DFT results

rev-vdW-DF2 run on SnBiSbS4, two-dimensional (2D) nanosheet, two layers, turned 180°, S over S finished: bilayer E_bind per unit area = 0.164 J m⁻²
LAK run on TiSe (space group Pnma, No. 62) finished: theoretical energy band gap = 0.00 eV
r2SCAN run on YScO3 (space group P-3m1), 2 + 2 superlattice finished: electron effective mass m* = 1.03 m_e
HSE06 run on WTe2, two-dimensional (2D) nanosheet, two layers, turned 180°, Te over W (remark: doubtful: the step to a band edge, which was taken from another method's bands, may not hold here) finished: theoretical lowest direct bandgap = 1.559 eV
BLYP run on CaCoO2 (space group P4/mmm) finished: electronic density of states near the Fermi level (within about 0.4 eV) = 0.715 states/eV per atom, DOS spin polarization near E_F = -75.25 %, maximum atom-resolved spin moment = 1.793 μB
PBEsol run on AgTaO3 (space group R-3c, No. 167) finished: ΔE_f = -2.03 eV atom⁻¹
PBEsol run on Mg4S2TeSe (space group R3m), 2 + 2 superlattice finished: atomic volume = 25.9 Å³ per atom
rev-vdW-DF2 run on BP, sheet, two layers, parallel, B over B finished: ionization potential (IP) = 4.98 eV
HSEsol run on GaTe, sheet, two layers, parallel, Te over Te finished: E_vac − E_CBM = 3.80 eV
LDA run on MoS2, two-dimensional (2D) nanosheet, two layers, turned 180°, S over S finished: bilayer E_bind per unit area = 0.085 J m⁻²
r2SCAN run on TiWSeS (space group P3m1, No. 156) finished: ΔE_f = -0.54 eV atom⁻¹
MS2 run on Ti2CoRuPt2Cu2 (space group Pmmm, No. 47), 1 + 1 superlattice finished: net magnetic moment μ = 0.09 Bohr magnetons per atom